First-principles data

## Rb2Tl3Br5 (C2/m)
r²SCAN+SOC results
spin splitting ΔEVB: 0.00 meV
coefficient α of the SOC-induced valence-band spin splitting: 0.00 eV Å
spin splitting ΔCB: 0.00 meV
conduction band spin splitting parameter αc: 0.00 eV Å

## SrAl2Te4 (I422)
r²SCAN+SOC results
spin splitting ΔEVB: 0.00 meV
coefficient α of the SOC-induced valence-band spin splitting: 0.07 eV Å
spin splitting ΔCB: 0.00 meV

## C15H14BrNO4 (P1)
r²SCAN+SOC results
spin splitting ΔEVB: 8 meV
coefficient α of the SOC-induced valence-band spin splitting: 0.05 eV Å
spin splitting ΔCB: 0.00 meV

## C12H12CdN10O2 (P21/c)
r²SCAN+SOC results
spin splitting ΔEVB: 0.00 meV
coefficient α of the SOC-induced valence-band spin splitting: 0.00 eV Å
spin splitting ΔCB: 0.00 meV
conduction band spin splitting parameter αc: 0.00 eV Å

## double perovskite LiSr2ReO6 (Fm-3m)
r²SCAN+SOC results
spin splitting ΔEVB: 0.00 meV
coefficient α of the SOC-induced valence-band spin splitting: 0.00 eV Å
spin splitting ΔCB: 0.00 meV
conduction band spin splitting parameter αc: 0.00 eV Å

## In3AsSe3 (Pmn21)
r²SCAN+SOC results
spin splitting ΔEVB: 1 meV
spin splitting ΔCB: 0.00 meV
conduction band spin splitting parameter αc: 0.05 eV Å

## Cs2Pb(SeO3)2 (R-3m)
r²SCAN+SOC results
spin splitting ΔEVB: 0.00 meV
coefficient α of the SOC-induced valence-band spin splitting: 0.00 eV Å
spin splitting ΔCB: 0.00 meV
conduction band spin splitting parameter αc: 0.00 eV Å

## NaNi2S3 (P-3m1)
r²SCAN+SOC results
spin splitting ΔEVB: 0.00 meV
coefficient α of the SOC-induced valence-band spin splitting: 0.00 eV Å
spin splitting ΔCB: 0.00 meV
conduction band spin splitting parameter αc: 0.00 eV Å

## Rb5CuO2(CO3) (Pmm2)
r²SCAN+SOC results
spin splitting ΔEVB: 0.00 meV
spin splitting ΔCB: 0.00 meV

## Bi2S3 (R-3m)
r²SCAN+SOC results
spin splitting ΔEVB: 0.00 meV
coefficient α of the SOC-induced valence-band spin splitting: 0.00 eV Å
spin splitting ΔCB: 0.00 meV
conduction band spin splitting parameter αc: 0.00 eV Å

## RbK2Na3Br6 (C2/m)
r²SCAN+SOC results
spin splitting ΔEVB: 0.00 meV
coefficient α of the SOC-induced valence-band spin splitting: 0.00 eV Å
spin splitting ΔCB: 0.00 meV
conduction band spin splitting parameter αc: 0.00 eV Å

## Li2SrHfCl8 (P-1)
r²SCAN+SOC results
spin splitting ΔEVB: 0.00 meV
coefficient α of the SOC-induced valence-band spin splitting: 0.00 eV Å
spin splitting ΔCB: 0.00 meV
conduction band spin splitting parameter αc: 0.00 eV Å